formula	symmetry	functional	result
TaNb3	No. 225	PBE	density of electronic states g(E) within roughly 0.4 eV on either side of the Fermi level 1.394 states/eV per atom; mixing enthalpy (reference states: Ta and Nb, both in space group Im-3m) -1.175 meV atom⁻¹
WAl12	Im-3	PBE	density of electronic states g(E) within roughly 0.4 eV on either side of the Fermi level 0.324 states/eV per atom